Simulation summary

Task: estimate the DFT-PBE result for Sn substituting for Sb in a sheet of Sb2Se3 (1 in 14).
Answer: conduction band minimum below the vacuum level 5.19 eV

Q: What does DFT-PBE give for the ordered InP0.5As0.5(11-20) surface (R-3m) (7.8 Å thin film)?
A: The E_vac − EF is 4.71 eV.

Q: What does DFT-PBEsol give for a neutral W vacancy (site 1 of 2) in W3MoSi8 (Pmmm) (24-atom cell, from the pure elements) (remark: doubtful: it includes the strain energy of another functional's geometry)?
A: The defect formation energy is 3.50 eV.

Task: estimate the DFT (LDA) result for SbI3Cl8 (P-1) (remark: doubtful: it includes the strain energy of another functional's geometry).
Answer: ΔEf -0.71 eV/atom

Task: estimate the PBE+SOC result for ε-HfH2 (I4/mmm) (remark: doubtful).
Answer: ⟨vF⟩ 4.177 10⁵ m/s

Task: estimate the vdW-DF-C09 result for MnNbBr6 (P-31m).
Answer: K0 19 GPa

Q: What does MACE-MPA-0 (machine-learned potential) give for ordered Pb3Zr1.5Ti1.5O8Cl (Cm) (middle dopant–dopant configuration)?
A: The pairwise interaction energy ΔE_int (positive = repulsive) is 0.394 eV.

Task: estimate the DFT-PBEsol result for the Ti_Hf defect in HfAl3 (C2/m) (on 1 of 8 sublattice sites).
Answer: lattice parameter a 5.591 Å, lattice parameter b 5.592 Å, length of lattice vector c 8.955 Å, average distance from the dopant site to its 12 nearest neighbors 2.839 Å and relative change in volume per atom -0.936 %